First-principles data

With HSE06, we obtain for Sc4O [Pm-3m] a lowest optical phonon at the zone centre (negative if imaginary) of 203.1 cm⁻¹.
Calculations on CdPbTeO6 [P312] with r²SCAN (remark: without LO-TO splitting) yield a highest zone-center phonon frequency of 669 cm⁻¹.
Calculations on BaAu2SnS4 [I222] with PBEsol+D3 yield a hole mass (harmonic mean over directions) of 0.539 m_e.
Calculations on TaRu3Al2 [P4/mmm] with LDA yield a density of states within about 0.2 eV of the Fermi level of 0.385 states/eV per atom.
Calculations on Cd3ZnSTe3 [R3m] with HSE06 (remark: without LO-TO splitting) yield a highest zone-center phonon frequency of 269 cm⁻¹.
Calculations on TaNb3AsBi3 [Pmm2] with PBEsol (remark: without LO-TO splitting) yield a highest zone-center phonon frequency of 239 cm⁻¹.
With PET-MAD-S 1.6 (machine-learned potential), we obtain for YInH6 [R-3m] a volume of 9.5 Å³ per atom.
Calculations on NaHS [I4/m] (+1.2% biaxial strain in the (001) plane) with HSE06 yield a calculated band gap of 3.86 eV.